Simulation summary

Formula	Space group	Case	Functional	Remark	Result	experiment
Ag3AuAl4	P4/mmm	-	HISS+SOC	-	DOS within ~0.2 eV of EF 0.206 states/eV per atom	-
LaLiS2	No. 141	-	PBEsol	-	static dielectric constant ε0 48	-
Al2In4NSbAs4	No. 6	-	vdW-DF3-opt2	-	mean atomic volume 25 Å³/atom	-
SnCu2Au2Sb	No. 107	(001)-plane biaxial strain: -1%	r2SCAN	-	DOS within ~0.2 eV of EF 0.304 states/eV per atom; energy difference ΔE with respect to the unstrained lattice 0.949 meV/atom; average in-plane stress (tensile positive) -0.608 GPa	-
ordered Mg0.8Zn0.2Se	No. 160	+1.5% uniaxial strain parallel to [1-100]	HSE06	-	unit-cell parameter a 4.211 Å; unit-cell parameter c 51.04 Å; density ρ 3.581 g cm⁻³; average nearest-neighbour interatomic distance 2.545 Å; min. Mg–1NN distance 2.563 Å; maximum distance from Mg to its first-shell neighbors 2.583 Å	-
D0a Ni3Nb	-	-	PBEsol	-	lowest zone-center optical phonon frequency (negative if imaginary) 144.8 cm^-1	-
GaAg2BO4	No. 82	-	mBJ	-	average electron effective mass 0.42 mₑ	-
LiIBr2	R-3m	-	SevenNet-l3i5 (machine-learned potential)	-	mean atomic volume 31 Å³/atom	-
LaY3Ag2	P4/mmm	-	HSEsol	-	DOS within ~0.2 eV of EF 0.933 states/eV per atom	-
SnZrHfC	No. 164	-	PBEsol	doubtful	phonon-limited basal-plane resistivity at room temperature 14.30 μΩ cm; electron-phonon interaction constant lambda 0.414; electron mean free path at room temperature 9.549 nm	-
InCuNiZr	No. 216	-	PBEsol	-	bulk modulus 146 GPa	-
Cu2SiSe2Te	Imm2	-	r2SCAN	-	mean atomic volume 22 Å³/atom	-
AlN	P42/mnm	-	r2SCAN	-	lowest zone-center optical phonon frequency (negative if imaginary) 129.8 cm^-1; lattice thermal conductivity at room temperature, averaged over x, y and z 247.5 W/(m K); lattice thermal conductivity κ⊥ (normal to c) at room temperature 213.0 W/(m K); c-axis κ_lat at room temperature 316.6 W/(m K); directionally averaged lattice thermal conductivity at room temperature without isotope scattering 247.8 W/(m K)	AlN (hexagonal, P63mc): thermal conductivity 285 W/(m K); AlN (phase not stated): thermal conductivity 185 W/(m K) (ceramic, sintered with 5% YF3, yttrium aluminate second phase); AlN (wurtzite, P63mc): thermal conductivity 260 W/(m K)
TiHf4S6Se4	No. 156	uniaxial ε_[1-100] = +1%, ε⊥ = 0	r²SCAN+D3(BJ)	-	average nearest-neighbour interatomic distance 2.551 Å; min. Se–1NN distance 2.589 Å; maximum distance from Se to its first-shell neighbors 2.667 Å	-
CdIn2GeSb3As	Cm	-	r2SCAN	-	ΔHf -0.1 eV/atom	-
AlGaInN3	No. 156	-	PET-OMat-S (machine-learned potential)	-	mean atomic volume 13 Å³/atom	-
CdHgC4N4S4	No. 82	+1.5% uniaxial strain parallel to [100]	r2SCAN	-	lowest zone-center optical phonon frequency (negative if imaginary) 28.94 cm^-1; direction-averaged optical dielectric constant 3.423; zero-frequency electronic refractive index (directional average) 1.850	unstrained CdHgC4N4S4 (I-4): refractive index 1.9636 (single crystal, at 656.3 nm, in the basal plane, 293 K)
ordered Mg0.5Zn0.5O	No. 129	m/n superlattice, m = 2, n = 2	r2SCAN	-	lattice thermal conductivity at room temperature, averaged over x, y and z 14.98 W/(m K); lattice thermal conductivity κ⊥ (normal to c) at room temperature 17.48 W/(m K); c-axis κ_lat at room temperature 9.980 W/(m K); directionally averaged lattice thermal conductivity at room temperature without isotope scattering 15.26 W/(m K)	-
ZnCuMn3Hf	No. 160	-	HSE06	-	DOS within ~0.2 eV of EF 0.624 states/eV per atom	-
Sc3LuO6	No. 148	-	PBEsol	-	ΔHf -3.6 eV/atom	-
Ca2GeSe4	No. 40	-	SevenNet-0 (machine-learned potential)	without LO-TO splitting	maximum zone-center phonon frequency (no LO-TO splitting) 261 cm^-1	-
Au2Tl2I3Br5	P1	-1.5% biaxial strain in the (001) plane	DD-r²SCANH	-	calculated Eg 1.2 eV	-
InCdBa2	No. 225	-	r2SCAN	-	lowest zone-center optical phonon frequency (negative if imaginary) 48.94 cm^-1	-
In	I4/mmm	-	PBEsol	doubtful: the k-mesh, or the interpolation on it, may be too coarse	unit-cell parameter a 3.188 Å; unit-cell parameter c 5.027 Å	a = 4.598 Å (tetragonal, 298 K, face-centred cell)